bare Ru(0001), diethyl sulfide adsorbed, 1.01 nm² cell by r2SCAN+rVV10 → non-dissociative adsorption energy (negative if bound) -2.42 eV
pristine W(110), HfCl4 adsorbed on a full inhibitor layer of C6H6 (bound by C6H6 → C6H5* + ½ H2; 2.7 per nm²), 1.48 nm² cell by r2SCAN+rVV10 (remark: not checked against measurements) → non-dissociative adsorption energy (negative if bound) -0.67 eV
amorphous SiO2 with 4.1 OH per nm², tetrakis(dimethylamido)hafnium adsorbed on a full inhibitor layer of benzotriazole (bound by benzotriazole + OH* → C6H4N3* + H2O; 2.1 per nm²), 1.45 nm² cell by ωB97M-V//r2SCAN+rVV10 (remark: not checked against measurements; one patch of a glass that a learned potential made; the slab has a lower form) → non-dissociative adsorption energy (negative if bound) -1.01 eV
a-HfO2 (6.7 OH/nm²), dimethylbis(methylcyclopentadienyl)hafnium adsorbed on a full inhibitor layer of acetic acid (bound by AcOH + OH* → C2H3O2* + H2O; 6.7 per nm²), less one molecule per cell,, 1.19 nm² cell by ωB97M-V//r2SCAN+rVV10 (remark: not checked against measurements; one patch of a glass that a learned potential made) → non-dissociative adsorption energy (negative if bound) -0.95 eV
bare TiN(100), MoO2Cl2 adsorbed on a full inhibitor layer of pivalic acid (bound by tBuCOOH → C5H9O2* + ½ H2; 3.9 per nm²), less one molecule per cell,, 1.78 nm² cell by rev-vdW-DF2//r2SCAN+rVV10 (remark: not checked against measurements; it binds more strongly between the inhibitors; the adsorbed precursor is ionized, so this holds only at about one per cell) → non-dissociative adsorption energy (negative if bound) -0.60 eV
amorphous Si3N4 surface with 4.3 NH2 nm⁻² and 4.3 NH nm⁻², WF6 adsorbed, 1.16 nm² cell by ωB97M-V//r2SCAN+rVV10 (remark: not checked against measurements; one patch of a glass that a learned potential made; the adsorbed molecule has a nearly broken bond; the slab has a lower form) → non-dissociative adsorption energy (negative if bound) -1.33 eV
pristine Mo(110), bis(ethylbenzene)molybdenum adsorbed on a full inhibitor layer of acetic acid (bound by AcOH → C2H3O* + O* + ½ H2; 3.9 per nm²), less one molecule per cell,, 1.54 nm² cell by optB88-vdW//r2SCAN+rVV10 (remark: not checked against measurements; the adsorbed precursor is ionized, so this holds only at about one per cell) → non-dissociative adsorption energy (negative if bound) -1.86 eV
a-Al2O3 (F coverage: 7.2 nm⁻²), MoF6 adsorbed, 1.11 nm² cell by ωB97M-V//r2SCAN+rVV10 (remark: not checked against measurements; a lower, reacted state exists; includes a rearrangement of the surface; one patch of a glass that a learned potential made; the slab has a lower form) → non-dissociative adsorption energy (negative if bound) -2.10 eV
pristine Cu(111), tricarbonyl(trimethylenemethane)ruthenium adsorbed on a full inhibitor layer of butanethiol (bound by BuSH → C4H9S* + ½ H2; 6.1 per nm²), less one molecule per cell,, 1.48 nm² cell by optB88-vdW//r2SCAN+rVV10 (remark: not checked against measurements) → non-dissociative adsorption energy (negative if bound) -0.76 eV
AlN(0001) slab in which three of every four top aluminum atoms carry NH2 and the fourth carries NH3, bis(acetylacetonato)dicarbonylruthenium adsorbed, 1.00 nm² cell by r2SCAN+rVV10 (remark: not checked against measurements; crowded by its periodic images; the polar slab has an unscreened field) → non-dissociative adsorption energy (negative if bound) -0.75 eV
hydroxylated monoclinic ZrO2(-111), with 4.5 bridging OH per nm², tricarbonyl(2,3-dimethylbutadiene)ruthenium adsorbed, 1.33 nm² cell by HSE06-D3(BJ)//r2SCAN+rVV10 (remark: not checked against measurements) → non-dissociative adsorption energy (negative if bound) -1.12 eV
a-Ta2O5 (4.7 OH/nm²), HfCl4 adsorbed on a full inhibitor layer of (dimethylamino)trimethylsilane (bound by SiMe3(NMe2) + H* → SiC3H9* + C2H7N; 3.9 per nm²), less one molecule per cell,, 1.27 nm² cell by HSE06-D3(BJ)//r2SCAN+rVV10 (remark: not checked against measurements; one patch of a glass that a learned potential made; the slab has a lower form) → non-dissociative adsorption energy (negative if bound) -1.01 eV